Calculated properties

Formula & System & Method & Remark & Result \\
\hline
the aqueous cleavage of the Ge-Si bond of Ge(SiH3)(OH)2-SiH3 (a cluster model of SiGe) by HF2⁻ & no further explicit waters, etchant at 1 mol/L, associative path & r²SCAN-D4/SMD//B3LYP-D4 & this method missed its lab check; the change with temperature is unreliable; with so few waters the separated reactants lie too high, so the etchant seems too reactive; ωB97M-V's barriers for Ge and SiGe are far above those from measured etch rates & decadic logarithm of the Eyring–Polanyi rate per bond in s⁻¹ at 80 °C with etchant at 1 mol dm⁻³ -4.9 \\
amorphous In-Ga-Zn oxide (In:Ga:Zn = 5:1:3) & O atom (bonded to 2 In, 1 Ga and 1 Zn; 3.46 Å from the defect) at interstitial H (charge -1; as a hydroxyl; nearest metals Zn at 2.4 Å, Zn at 2.5 Å, In at 2.5 Å, In at 2.9 Å and In at 3.3 Å) & LAK on r²SCAN geometries & such values missed their lab check; a learned potential made the glass; it may ionize in a larger cell; metals trap two of the electrons, and in HSE06 such forms are almost never as stable as charge +1; includes a lasting rearrangement of the glass & ¹⁷O quadrupole coupling C_Q (eQV_zz/h) 2.23 MHz \\